DFT results

| crystal | space group | case | theory | remark | ⟨d⟩ from the Ti site to its 6 NNs [Å] |
|---|---|---|---|---|---|
| S₇SeTi₂W₂ | Cm | - | PBE+D3(BJ) | - | 2.437 |
| BiFe₂O₆Ti | C2/m | - | PBEsol | not the ground state | 2.234 |
| WTiTe4 | Cm | - | rev-vdW-DF2 | - | 2.777 |
| N₅Nb₂Ta₂Ti | C2/m | - | PBEsol | - | 2.139 |
| SiTi | I-4m2 | on the lattice of SiGa | PBEsol | - | 2.610 |
| CN₂Ta₂Ti | Cm | - | PBE | - | 2.161 |
| TiZr3S2Se6 | Pm | - | PBE+D3(BJ) | - | 2.544 |
| TaTi2ReS8 | P2/m | - | r²SCAN+D3(BJ) | - | 2.416 |
| As₂Cl₂NbTi | P2/m | - | PBEsol | - | 2.486 |
| HfTiN2 | C2/m | - | r2SCAN | - | 2.186 |
| NiP₂S₆Ti | C2 | - | rev-vdW-DF2 | - | 2.477 |
| GeO₈Ti₃ | P2/m | - | PBE | - | 1.971 |
| Se₆Te₂Ti₃Zr | Pm | - | PBE+D3(BJ) | - | 2.615 |
| O₈SiTi₃ | C2/m | - | r2SCAN | - | 1.957 |
| C₅Ta₃Ti₂ | C2/m | - | r2SCAN | - | 2.201 |
| O₈Si₃Ti | P2/m | - | PBEsol | - | 1.928 |